Calculated properties

| Formula | System | Functional | Remark | Log10 of the uptake rate on H-terminated Si(110) over that on SiO2 (400 °C) | Log10 of the uptake rate on H-terminated Si(110) over that on SiO2 (500 °C) | Log10 of the uptake rate on H-terminated Si(110) over that on SiO2 (600 °C) |
|---|---|---|---|---|---|---|
| Si(110), with one H on each top Si atom versus amorphous SiO2 with 4.1 OH per nm² | initial uptake of PCl3 with no inhibitor, gas-phase precursor at a pressure of 10 Pa | transition-state theory on optB88-vdW//r²SCAN+rVV10 (no better than guessing on published processes) | r2SCAN+rVV10 missed its lab check on sticking probabilities; first steps on ideal surfaces, not a film's selectivity; one patch of a glass that a learned potential made; the slab has a lower form; this approach missed its lab check on selectivity | -5.6 | -4.8 | -4.2 |